Simulation summary

At the ωB97X-D3(BJ) level, the TS of the protolysis TiBr4(g) + PH3(g) → Ti(PH2)Br3(g) + HBr(g) (reaction path with spin multiplicity 1) shows a Ti-Br distance (breaking bond) of 2.73 Å, a Ti-Br Mayer bond order (breaking bond) of 0.52, a H-P distance (breaking bond) of 1.83 Å, a H-P Mayer bond order (breaking bond) of 0.32, a Ti-P distance (forming bond) of 2.48 Å and a Ti-P Mayer bond order (forming bond) of 0.92.